Computed values

According to PET-OMat-S (machine-learned potential), Al3GaP2Sb2 (No. 8) has a ΔH_f of -0.29 eV per atom.

According to GGA-PBEsol, Al2InAs3 (No. 31) has a ΔH_f of -0.35 eV per atom.

At the vdW-DF3-opt1 level, Pb8Se3Te4S (No. 6) (remark: doubtful: it includes the strain energy of another functional's geometry) shows a ΔH_f of -0.45 eV per atom.

According to BEEF-vdW, Ru2NaKO6 (No. 15) (remark: not the ground state; doubtful: it includes the strain energy of another functional's geometry) has a ΔH_f of -1.24 eV per atom.

At the r2SCAN+rVV10 level, Ti2ZrCo2Ge4 (No. 12) (remark: doubtful: it includes the strain energy of another functional's geometry) shows a ΔH_f of -0.55 eV per atom.

According to SevenNet-l3i5 (machine-learned potential), Au2Ca3SrO4Cl2 (No. 6) has a ΔH_f of -2.13 eV per atom.

According to optB88-vdW, Pb7MgSe8 (No. 12) (remark: doubtful: it includes the strain energy of another functional's geometry) has a ΔH_f of -0.69 eV per atom.

According to PET-OMAD-S (machine-learned potential), Li2HPS4 (No. 1) has a ΔH_f of -0.68 eV per atom.